single gas-phase pair of neutral P and La atoms, state: lowest found, energy reference: free atoms by scalar-relativistic PBE0 (remark: not checked against measurements) -> E_int at R = 0.6 Å 864.8 eV, E_int at R = 0.7 Å 518.6 eV, E_int at R = 0.8 Å 330.7 eV, E_int at R = 0.9 Å 224.5 eV, E_int at R = 1 Å 154.6 eV, E_int at R = 1.1 Å 105.3 eV
an isolated pair of neutral C and I atoms, lowest electronic state found, relative to the separate atoms by scalar-relativistic r2SCAN (remark: not checked against measurements) -> E_int at R = 1.8 Å -2.516 eV, E_int at R = 2 Å -3.142 eV